an isolated pair of neutral Na and Cl atoms (lowest electronic state found, spin-unrestricted) was studied in scalar-relativistic CCSD(T) (remark: unlike r2SCAN's), where its net number of unpaired spins (0.125 Å apart) equals 2, its net number of unpaired spins (0.15 Å apart) equals 2, its net number of unpaired spins (0.2 Å apart) equals 2, its net number of unpaired spins (0.25 Å apart) equals 2, its net number of unpaired spins (0.3 Å apart) equals 2 and its net number of unpaired spins (0.45 Å apart) equals 0.00.
Within scalar-relativistic r2SCAN, the isolated neutral N–Mg diatomic system (most stable electronic state found within the spin-unrestricted approach) (remark: spin-contaminated, so the true ground state's may differ) is found to have a net number of unpaired spins (1.4 Å apart) of 1, a net number of unpaired spins (1.5 Å apart) of 1, a net number of unpaired spins (1.6 Å apart) of 1 and a net number of unpaired spins (1.8 Å apart) of 1.
the isolated neutral H–Kr diatomic system (most stable electronic state found within the spin-unrestricted approach) was studied in scalar-relativistic r2SCAN, where its net number of unpaired spins (0.6 Å apart) equals 1, its net number of unpaired spins (0.7 Å apart) equals 1, its net number of unpaired spins (0.8 Å apart) equals 1, its net number of unpaired spins (0.9 Å apart) equals 1, its net number of unpaired spins (1 Å apart) equals 1 and its net number of unpaired spins (1.1 Å apart) equals 1.
Within scalar-relativistic r2SCAN, the isolated neutral Sn–Bi diatomic system (most stable electronic state found within the spin-unrestricted approach) (remark: spin-contaminated, so the true ground state's may differ) is found to have a net number of unpaired spins (0.9 Å apart) of 1.
Within scalar-relativistic r2SCAN, the isolated neutral S–Cs diatomic system (most stable electronic state found within the spin-unrestricted approach) is found to have a net number of unpaired spins (0.35 Å apart) of 3, a net number of unpaired spins (0.4 Å apart) of 1, a net number of unpaired spins (0.45 Å apart) of 1, a net number of unpaired spins (0.5 Å apart) of 3, a net number of unpaired spins (0.6 Å apart) of 1 and a net number of unpaired spins (0.7 Å apart) of 3.
an isolated pair of neutral Cl and I atoms (lowest electronic state found, spin-unrestricted) was studied in scalar-relativistic r2SCAN, where its net number of unpaired spins (0.7 Å apart) equals 4, its net number of unpaired spins (0.8 Å apart) equals 4, its net number of unpaired spins (0.9 Å apart) equals 2, its net number of unpaired spins (1 Å apart) equals 0.00, its net number of unpaired spins (1.1 Å apart) equals 0.00 and its net number of unpaired spins (1.2 Å apart) equals 0.00.
the isolated neutral K–Hf diatomic system (most stable electronic state found within the spin-unrestricted approach) was studied in scalar-relativistic Hartree-Fock (remark: unlike r2SCAN's), where its net number of unpaired spins (0.45 Å apart) equals 3, its net number of unpaired spins (0.5 Å apart) equals 3, its net number of unpaired spins (0.8 Å apart) equals 3, its net number of unpaired spins (0.9 Å apart) equals 3, its net number of unpaired spins (1 Å apart) equals 5 and its net number of unpaired spins (1.1 Å apart) equals 3.
the isolated neutral F–Lu diatomic system (most stable electronic state found within the spin-unrestricted approach) was studied in scalar-relativistic Hartree-Fock (remark: unlike r2SCAN's), where its net number of unpaired spins (0.35 Å apart) equals 2, its net number of unpaired spins (0.45 Å apart) equals 2, its net number of unpaired spins (0.5 Å apart) equals 2, its net number of unpaired spins (0.6 Å apart) equals 2 and its net number of unpaired spins (0.7 Å apart) equals 2.
Within scalar-relativistic r2SCAN, the isolated neutral Fe–Zr diatomic system (most stable electronic state found within the spin-unrestricted approach) (remark: spin-contaminated, so the true ground state's may differ) is found to have a net number of unpaired spins (1.2 Å apart) of 0.00, a net number of unpaired spins (1.3 Å apart) of 0.00, a net number of unpaired spins (1.4 Å apart) of 0.00, a net number of unpaired spins (1.5 Å apart) of 0.00 and a net number of unpaired spins (1.8 Å apart) of 0.00.
an isolated pair of neutral F and Mg atoms (lowest electronic state found, spin-unrestricted) was studied in scalar-relativistic MP2 (remark: unlike r2SCAN's), where its net number of unpaired spins (0.1 Å apart) equals 1.
the isolated neutral Si–Cs diatomic system (most stable electronic state found within the spin-unrestricted approach) was studied in scalar-relativistic Hartree-Fock (remark: unlike r2SCAN's), where its net number of unpaired spins (0.4 Å apart) equals 3, its net number of unpaired spins (0.45 Å apart) equals 3, its net number of unpaired spins (0.8 Å apart) equals 5 and its net number of unpaired spins (0.9 Å apart) equals 5.
an isolated pair of neutral Ar and Nb atoms (lowest electronic state found, spin-unrestricted) was studied in scalar-relativistic ωB97M-V (remark: unlike r2SCAN's), where its net number of unpaired spins (0.5 Å apart) equals 1, its net number of unpaired spins (0.8 Å apart) equals 1, its net number of unpaired spins (1.2 Å apart) equals 3, its net number of unpaired spins (1.4 Å apart) equals 3, its net number of unpaired spins (1.5 Å apart) equals 3 and its net number of unpaired spins (1.6 Å apart) equals 3.
an isolated pair of neutral Li and Mg atoms (lowest electronic state found, spin-unrestricted) was studied in scalar-relativistic r2SCAN, where its net number of unpaired spins (1.2 Å apart) equals 1, its net number of unpaired spins (1.3 Å apart) equals 1, its net number of unpaired spins (1.4 Å apart) equals 1, its net number of unpaired spins (1.5 Å apart) equals 1, its net number of unpaired spins (1.6 Å apart) equals 1 and its net number of unpaired spins (1.8 Å apart) equals 1.
the isolated neutral Ar–Ti diatomic system (most stable electronic state found within the spin-unrestricted approach) was studied in scalar-relativistic MP2 (remark: unlike r2SCAN's), where its net number of unpaired spins (0.8 Å apart) equals 0.00, its net number of unpaired spins (1.1 Å apart) equals 2, its net number of unpaired spins (1.8 Å apart) equals 2, its net number of unpaired spins (2 Å apart) equals 2, its net number of unpaired spins (2.2 Å apart) equals 2 and its net number of unpaired spins (2.4 Å apart) equals 2.
the isolated neutral Mg–Lu diatomic system (most stable electronic state found within the spin-unrestricted approach) was studied in scalar-relativistic r2SCAN, where its net number of unpaired spins (1.2 Å apart) equals 3, its net number of unpaired spins (1.3 Å apart) equals 3, its net number of unpaired spins (1.4 Å apart) equals 3, its net number of unpaired spins (1.5 Å apart) equals 3, its net number of unpaired spins (1.6 Å apart) equals 3 and its net number of unpaired spins (1.8 Å apart) equals 3.
the isolated neutral Li–Ti diatomic system (most stable electronic state found within the spin-unrestricted approach) was studied in scalar-relativistic CCSD(T) (remark: unlike r2SCAN's), where its net number of unpaired spins (0.125 Å apart) equals 1, its net number of unpaired spins (1.1 Å apart) equals 1, its net number of unpaired spins (1.2 Å apart) equals 1 and its net number of unpaired spins (1.3 Å apart) equals 1.